r2SCAN meta-GGA run on C15b ZrNi5 finished: V/N = 12.2 Å³ per atom
r2SCAN meta-GGA run on WRuIr6 (P4/mmm) finished: V/N = 14.3 Å³ per atom
r2SCAN meta-GGA run on PtSnS (P2_13, #198) finished: V/N = 19.5 Å³ per atom
r2SCAN meta-GGA run on Cs2Rb2RuO4 (C2/m, #12) finished: V/N = 22.7 Å³ per atom
r2SCAN+rVV10 run on La5Al2Se2 (Cmce) finished: V/N = 28.9 Å³ per atom
r2SCAN meta-GGA run on CaMg2Ni (Cmcm, #63) finished: V/N = 21.8 Å³ per atom
r2SCAN meta-GGA run on U2Mn3Si5 (P4/mnc, #128) finished: V/N = 15.4 Å³ per atom
r2SCAN meta-GGA run on La3Cu4Ge4 (Immm) finished: V/N = 19.8 Å³ per atom